Computed values

| Crystal | Symmetry | System | Functional | Remark | Substitution energy [eV] |
|---|---|---|---|---|---|
| GaAl<sub>3</sub>N<sub>4</sub> | P-4m2, No. 115 | Zn<sub>Al</sub> defect (site 2 of 2), on 1 of 24 sublattice sites | HSE06 | doubtful: it includes the strain energy of another functional's geometry | 5.2 |
| Ba<sub>2</sub>SrSeO<sub>6</sub> | Fm-3m, No. 225 | H<sub>O</sub> defect, on 1 of 24 sublattice sites | MACE-MPA-0 (machine-learned potential) | - | 3.3 |